Simulation summary

When a complex of S incorporated on the N sublattice and Cd incorporated on the Ga sublattice in α-GaN (minimum-energy configuration at every charge state) is calculated with DD-r2SCAN (remark: not checked against measurements), the lowest principal elastic dipole moment at charge 0 (positive sign: defect expands the lattice) is 22.9 eV, the median of the three elastic dipole tensor eigenvalues for the defect with charge 0 (positive when the crystal tends to expand) is 27.0 eV and the largest principal value of the elastic dipole tensor in charge state 0 (positive for lattice expansion) is 27.3 eV.

We ran r2SCAN on an In atom (bonded to 6 O; 3.47 Å from the defect) at an O vacancy (charge +2; the missing O was bonded to 2 In and 2 Ga; nearest metals Ga at 2.1 Å, In at 2.3 Å, Ga at 2.4 Å, In at 2.7 Å and Ga at 3.3 Å) in amorphous In-Ga-Zn oxide (In:Ga:Zn = 2:3:1) (remark: not checked against measurements; a learned potential made the glass; without the cell's charged background, about 0.2 eV higher per unit of positive charge; with the core hole its sign may differ) and found that its In 1s binding energy shift without final-state effects, relative to the In average in the defect-free film is 0.63 eV and its initial-state contribution to the In 1s binding energy shift, referenced to the same atom with no defect present is -0.03 eV.

We ran r2SCAN on a Ga atom (bonded to 4 O; 2.89 Å from the defect) at an O vacancy with one H 2.9 Å away (charge -1; as H on metal; the missing O was bonded to 2 In, 1 Ga and 1 Zn; the metals nearest to the vacant site are In at 1.4 Å, Ga at 1.7 Å, In at 2.5 Å, Zn at 2.5 Å and In at 3.6 Å) in amorphous InGaZnO_x (In/Ga/Zn molar ratio 3/1/1) (remark: such values missed their lab check; a learned potential made the glass; metals trap two of the electrons, and in HSE06 such forms are almost never as stable as charge +1) and found that its gallium-71 quadrupolar coupling C_Q is -20.0 MHz and its quadrupolar asymmetry parameter ηQ is 0.76.

We ran rev-vdW-DF2 on the Si3H8* → SiH3SiH2SiH2* + H* step on Si-terminated NbSi2(10-12) at a CH3O precoverage of 7.8 nm⁻² (supercell area of 1.53 nm²) (remark: the barrier may be too high, as the path starts above the reactants' lowest state; the surface itself rearranges; the layer rearranges into a higher form than its reference, and a lower one may exist) and found that its stretched Si-H bond length in the TS geometry (bond breaking) is 1.65 Å, its rigid-slab imaginary frequency at the first-order saddle point, given as a positive number is 207 cm^-1, its net adsorbate charge at the transition state from Bader analysis is -0.17 e and its ΔZPE‡ (forward) is -0.04 eV.